DFT results

Formula; Symmetry; Case; expt.; Functional; Result
cubic ZnNiY2; Fm-3m; -; -; vdW-DF2; "density of electronic states g(E) within roughly 0.4 eV on either side of the Fermi level 0.778 states/eV per atom; GH 29.74 GPa; E_VRH 77.56 GPa; stiffness matrix element C11 111.8 GPa; stiffness matrix element C12 43.14 GPa; stiffness matrix element C44 27.01 GPa"
HfSiO4; I41/amd; Rh substituting for Hf, 1 in 8; undoped HfSiO4 (amorphous): band gap 6.0 eV; DFT-HSE06; "computed maximum gap around the Fermi energy 2.482 eV; computed occupied-unoccupied gap 1.892 eV; net spin magnetization integrated over the cell 1 Bohr magnetons; largest local magnetic moment (spin contribution) 0.616 Bohr magnetons"